Computed values

| Crystal | Space group | Case | Method | Cell volume per atom [Å^3/atom] |
|---|---|---|---|---|
| HfIr2Ga | I4/mmm | -2.4% biaxial strain in the (001) plane | HSE03+SOC | 15.2 |
| monoclinic rhodium bromide RhBr₃ | C2/m, no. 12 | at 4 GPa | PET-MAD-S 1.6+D3(BJ) (machine-learned potential) | 23.2 |